ordered Mg3Pd4Sb0.5As0.5 in P2/m, monoclinic
functional: r2SCAN meta-GGA
average distance d_avg from Sb to the 8 nearest atoms: 2.773 angstrom
average distance d_avg from As to the 8 nearest atoms: 2.715 angstrom